crystal, symmetry, system, functional, ballistic conductance per unit area across the (001) plane [×10¹⁵ S/m²], ballistic conductance per unit area across the (100) plane [×10¹⁵ S/m²], ballistic conductance per unit area across the (110) plane [×10¹⁵ S/m²], ballistic conductance per unit area across the (101) plane [×10¹⁵ S/m²], ballistic conductance per unit area across the (111) plane [×10¹⁵ S/m²]
lanthanum ruthenium germanide LaRu2Ge2, "I4/mmm, tetragonal", r2SCAN lattice parameters and atomic positions, GGA-PBEsol, 0.614, 0.324, 0.350, 0.390, 0.360